First-principles data

| crystal | case | method | remark | ¹¹⁵In isotropic hyperfine coupling constant [MHz] | principal value of A(¹¹⁵In) with the smallest magnitude [MHz] | A_mid(¹¹⁵In) (hyperfine principal value of intermediate magnitude) [MHz] | ¹¹⁵In HFCC (largest-magnitude principal component) [MHz] |
|---|---|---|---|---|---|---|---|
| amorphous InGaZnO4 of low density (5.24 g/cm³) | In atom (neighbours O at 2.05, 2.08, 2.19, 2.19 and 2.20 Å; nearest metal Zn at 3.03 Å; 4.69 Å from the defect) at an O vacancy (charge +1; the missing O was bonded to 2 Ga and 1 Zn; nearest metals Ga at 1.8 Å, Zn at 2.1 Å, Ga at 2.5 Å, In at 3.4 Å and In at 3.7 Å) | HSE06 on r2SCAN geometries | not checked against measurements; a learned potential made the glass; this method's Ga and In couplings were 30 to 70% too small in two measured radicals; the isotropic part lacks core polarization; this form is never the stable one in HSE06 | 36.3 | 35.0 | 35.5 | 38.6 |